First-principles data

According to DFT-r2SCAN, orthorhombic Ba4Li3AgAs4 (Imm2, no. 44) has a formation enthalpy of -1.13 eV atom⁻¹. According to optB88-vdW, A15 Ta3Si (Pm-3n) has a formation enthalpy of -0.20 eV atom⁻¹. Experimentally, Ta3Si (P42/n) has a formation enthalpy of -37 kcal/mol (298 K). At the RPA@r²SCAN level, CsIrTe2 (R-3m) shows a formation enthalpy of -0.61 eV atom⁻¹. According to DFT-PBEsol, monoclinic Au2Al2SSe3 (C2, no. 5) has a formation enthalpy of -0.50 eV atom⁻¹. At the PBEsol+D3 level, monoclinic Sr3NF3 (P21/m, no. 11) shows a formation enthalpy of -3.05 eV atom⁻¹. According to DFT (LDA), InGa3N3As (Cm) (remark: doubtful: it includes the strain energy of another functional's geometry) has a formation enthalpy of -0.22 eV atom⁻¹. According to r²SCAN+D3(BJ), rhombohedral Li2AgBiF6 (R3, no. 146) (remark: doubtful: it includes the strain energy of another functional's geometry) has a formation enthalpy of -2.57 eV atom⁻¹. According to r²SCAN-L, orthorhombic Mg2AlSi (Amm2, no. 38) has a formation enthalpy of -0.01 eV atom⁻¹. At the MS2 level, cubic TiAuGa (F-43m, no. 216) shows a formation enthalpy of -0.45 eV atom⁻¹. According to DFT (LDA), Al3BP3Sb (Pmm2) has a formation enthalpy of -0.24 eV atom⁻¹. According to DFT-r2SCAN, monoclinic Ca2Cu2Ge2C (C2/m, no. 12) has a formation enthalpy of -0.17 eV atom⁻¹. At the SG4 level, monoclinic TaNbPt2Pd8 (C2/m, no. 12) shows a formation enthalpy of -0.44 eV atom⁻¹. At the PBEsol+D3(BJ) level, chalcopyrite AgTlSe2 (I-42d) shows a formation enthalpy of -0.07 eV atom⁻¹. According to DFT-r2SCAN, trigonal ScHfSnN (P-3m1, no. 164) has a formation enthalpy of -1.26 eV atom⁻¹. According to BEEF-vdW, trigonal Bi3Sb2Te (P-3m1, no. 164) has a formation enthalpy of 0.00 eV atom⁻¹. At the DFT-HSE06 level, orthorhombic CuSb2 (Pnnm, no. 58) shows a formation enthalpy of 0.09 eV atom⁻¹.